Calculated properties

Calculations on Ba1 Cu2 Ni1 [R3m] (-1% (0001) biaxial strain) with r2SCAN yield a density of states within about 0.2 eV of the Fermi level of 0.554 states/eV per atom, a mean Fermi velocity of 4.953 10⁵ m/s, an energy relative to the unstrained cell of 2.709 meV/atom and a mean in-plane stress, positive in tension of -1.860 GPa.